DFT results

BaBiSbO6 (space group P312); r2SCAN; theoretical density: 6.245 g/cm^3; ⟨d_NN⟩: 2.096 Å; lattice parameter along the a axis: 5.475 Å; lattice parameter c: 5.778 Å; average distance from Sb to its 6 nearest neighbors: 2.003 Å; average distance from Bi to its 6 nearest neighbors: 2.115 Å
Mg2AgInSe4 (space group I-42m); MS-B86bl; cell volume per atom: 27.8 Å3/atom